Computed values

| Crystal | System | Method | Remark | Si-H separation at the saddle point for the dissociating bond [Å] | Imaginary frequency of the transition state (magnitude, rigid slab) [cm-1] | Transition-state net Bader charge of the adsorbate [e] | ΔE_ZPE‡ for the forward reaction [eV] |
|---|---|---|---|---|---|---|---|
| SiH3Cl(ads) → SiH2Cl(ads) + H(ads) on MoSi2(112) (tetragonal, Si termination, Cl precoverage 8.1 nm⁻²) | lateral cell area: 1.24 nm² | rev-vdW-DF2 | the layer has a lower arrangement that the search missed; the surface itself rearranges; the layer rearranges into a higher form than its reference, and a lower one may exist; may include a further rebuilding of the surface | 1.87 | 907 | -0.23 | -0.09 |